* CuAu-I ordered In0.5Ga0.5As, vacancy–beryllium defect pair (VAs–BeGa), ordered alloy, lowest-energy configuration for each charge state: DFT-HSE06 (remark: not checked against measurements) transition level above the valence band top at a hydrostatic volume change of +1.5% (+2/0) 0.175 eV, transition level above the valence band top at +2% biaxial strain in the (001) plane (+2/0) 0.284 eV, transition level above the valence band top at +1% strain under uniaxial stress along [100] of the tetragonal cell in the most favourable orientation (+2/0) 0.080 eV
* c-Si, fluorine–platinum defect pair (F_i–Pt_Si), minimum-energy configuration at every charge state: DFT-HSE06 transition level above the valence band top at a hydrostatic volume change of +1.5% (+1/0) 0.652 eV, transition level above the valence band top at +2% biaxial strain in the (001) plane in the most favourable orientation (+1/0) 0.338 eV, transition level above the valence band top at +1% strain under uniaxial stress along [110] in the most favourable orientation (+1/0) 0.598 eV